- Mn at the coincidence interface between Ru(0001) and β-Si3N4(0001), one solute atom per 1.58 nm², matched at 25:3 surface cells, rotated by 30°, Si3N4 strained by 2.6% and 2.6%: DFT (r2SCAN) (remark: not checked against measurements; an idealized interface, with no sites tried inside the Si3N4) impurity segregation energy from substitutional solution in bulk ruthenium, energetically most favourable site (negative if bound) -0.77 eV
- SiIOC(CH3)(CHC(CH3)(O)) surface species on Ni/Si-terminated NiSi(111): rev-vdW-DF2 closest C(ads)–Si(surf) contact 1.96 angstrom, closest O(ads)–Si(surf) contact 1.69 angstrom, shortest bond from adsorbate Si to surface Si 2.34 angstrom, longest C-C bond length in the adsorbate 1.57 angstrom, longest carbon-oxygen bond length in the adsorbate 1.47 angstrom, O–Si bond length in the adsorbate 1.66 angstrom
- gaseous Si(nPr)F3, name: trifluoro(propyl)silane: binary-encounter-Bethe (BEB) theory on Hartree-Fock orbitals with an ωB97M-V threshold (remark: not checked against measurements) Maxwellian electron-impact ionization rate coefficient at T_e = 2 eV 7.5e-17 m³/s, Maxwellian electron-impact ionization rate coefficient at T_e = 3 eV 9.3e-16 m³/s, Maxwellian electron-impact ionization rate coefficient at T_e = 5 eV 8.7e-15 m³/s, Maxwellian electron-impact ionization rate coefficient at T_e = 10 eV 6.1e-14 m³/s
- a Ge dangling bond (backed by three Ge) near the interface of GeO2 on Ge(001) (model 2), 2.3 Å into the Ge from interface 1, total charge 0, reaction: Ge• + H2 → Ge-H + H: LC-ωPBE + transition-state theory with a kT/h prefactor (remark: one path at one site in one model; the released atom ends up bonded, not free; not checked against measurements) order of magnitude, log10(k/s⁻¹), of the forward rate with zero-point vibrational energy correction at 125 °C -2.1, order of magnitude, log10(k/s⁻¹), of the forward rate with zero-point vibrational energy correction at 400 °C 4.2
- two-atom system of uncharged K and Au in free space, lowest electronic state found, the interaction energy over the bare nuclei's repulsion: scalar-relativistic r2SCAN (remark: not checked against measurements) screening function of the repulsive pair potential at 2.2 Å -0.000142, screening function of the repulsive pair potential at 2.4 Å -0.000252
- the gas-phase dissociation RuF(OH)⁻ → RuF⁻ + OH: ωB97M-V//ωB97X-D3(BJ) (remark: not checked against measurements) energy of dissociation at 0 K 4.58 eV
- amorphous Al2O3 with 7.2 OH per nm², MoCl5 adsorbed on a full inhibitor layer of butyltrihydroxysilane (bound by Si(nBu)(OH)3 + OH* → SiC4H11O3* + H2O; 3.6 per nm²), less one molecule per cell,, 1.11 nm² cell, gas at 10 Pa: transition-state theory on HSE06-D3(BJ)//r2SCAN+rVV10 (remark: not checked against measurements; one patch of a glass that a learned potential made; the reference layer relaxed to a lower form; the slab has a lower form; with estimated vibrations) log₁₀ of the equilibrium fractional surface coverage of the undissociated molecule at 400 °C, reactions excluded -2.6
- a 4-layer stack of WS2 in AbA BcB CaC AbA stacking, sites lettered from the bottom, anions in capitals, in an applied vertical field D/ε0, positive upward, atoms held fixed: HSE06 on r2SCAN+rVV10 geometries (remark: not checked against measurements) calculated energy band gap for an external field strength of -2 V/nm 1.371 eV, calculated energy band gap for an external field strength of 0 V/nm 1.672 eV, calculated energy band gap for an external field strength of 2 V/nm 1.142 eV
- a-In-Zn-O (In:Zn = 2:1) containing an O_i defect, at a site where it rests at charge 0 as a peroxide ion, with O bonded to In at 2.18 Å, In at 2.28 Å, In at 2.38 Å, In at 2.59 Å, and O bonded to In at 2.23 Å, In at 2.33 Å, In at 2.49 Å: DFT (r2SCAN) (remark: a learned potential made the glass; not checked against measurements, and a related check on crystals missed; one site in one model) charge-state transition level (0/2−) referenced to the VBM 0.26 eV
- c-silicon, N on a lattice site, charge 0, spin 1/2, about C3v symmetry, nucleus: Si with 4 Si at 2.35 Å, 3.73 Å from the atom with the most spin, mean of 3 alike: hybrid DFT (HSE06) local spin population from Voronoi analysis 0.035 electrons, integrated s spin density inside the atomic PAW sphere 0.004 electrons, N_p↑ − N_p↓ in the atom's PAW sphere 0.010 electrons, d contribution to the site's PAW-sphere spin magnetisation 0.002 electrons
- surface reaction CH3C(N)NH2_ads → CH3C(N)NH_ads + H_ads on CoAl(110), Al/Co termination: harmonic transition-state theory on r2SCAN+rVV10//rev-vdW-DF2 (remark: the same calculation in rev-vdW-DF2 missed its lab check on barriers; the slab's lower magnetic state isn't used) log10 of the forward rate coefficient in s⁻¹ at 200 °C 4.1, log10 of the forward rate coefficient in s⁻¹ at 300 °C 5.7, log10 of the forward rate coefficient in s⁻¹ at 400 °C 6.9, log10 k_b (s⁻¹ per site, unit coverages) at 300 °C 0.1
- amorphous-phase In2O3, O atom (neighbours In at 2.04 Å (which has 4 O), In at 2.08 Å (6 O), In at 2.15 Å (5 O); 2.31 Å from the defect) at an O vacancy (charge 0; the missing O was bonded to 4 In; nearest metals In at 1.8 Å, In at 2.0 Å, In at 2.6 Å, In at 3.0 Å and In at 3.7 Å): LAK ΔSCF on r2SCAN geometries (remark: not checked against measurements; a learned potential made the glass; it may ionize in a larger cell) O 1s core-level binding energy shift relative to the O average in the defect-free film 0.29 eV